{"formula": "α-cristobalite SiO2(101) with 4.9 single Si-OH groups per nm²", "case": "reaction O-Hf(MeCp)2(OMe)* + H2S → O-Hf(MeCp)2(SH)* + MeOH (co-reactant's ligand exchange; following O-H* + Hf(MeCp)2Me(OMe) → O-Hf(MeCp)2(OMe)* + CH4; the grafted Hf is bonded to one O of the surface), 1.63 nm² cell", "xc": "r2SCAN+rVV10", "TS distance between the H and O atoms that become bonded [angstrom]": 1.27, "TS distance between the Hf and S atoms that become bonded [angstrom]": 3.23, "TS bond length of the S–H bond that is cleaved [angstrom]": 1.57, "TS bond length of the Hf–O bond that is cleaved [angstrom]": 2.16, "lower limit of the transition-state imaginary frequency [cm^-1]": 521}